crystal	space group	case	theory	result
Na6CS	Pmmm	at 1.5 GPa	PBEsol	lattice constant a 4.728 Å; lattice constant b 5.096 Å; lattice constant c 8.175 Å; density 1.535 g/cm³; mean distance to the nearest neighbour 2.530 Å; shortest distance from Na to its first shell of neighbours 2.473 Å
Na₂NiO₂	Immm	under uniaxial strain of +3% in the [100] direction, other dimensions fixed	r2SCAN	calculated band gap 1.15 eV